DFT results

formula  system  theory  magnetization integrated over the atomic spheres of the Ge at 9.7 fs [μ_B]  magnetization integrated over the atomic spheres of the Ge at 20.75 fs [μ_B]  magnetization integrated over the atomic spheres of the Ge at 32.67 fs [μ_B]  magnetization integrated over the atomic spheres of the Ge at 43.49 fs [μ_B]  magnetization integrated over the atomic spheres of the Ge at 56.69 fs [μ_B]  magnetization integrated over the atomic spheres of the Ge at 72.09 fs [μ_B]
slab of Si0.5Ge0.5(100)-(2×1) with one H at each end of every surface dimer  recoil ejection of Ge from the surface, one trajectory following a 11.21 eV push of Ge directly away from the surface along its normal, 3 Ge-Ge and 1 Ge-Si bonds holding it, 2.66 Å beneath the uppermost atom, 1.22 nm² cell at 0 K  r²SCAN molecular dynamics  0.00  0.00  0.00  0.00  0.02  0.01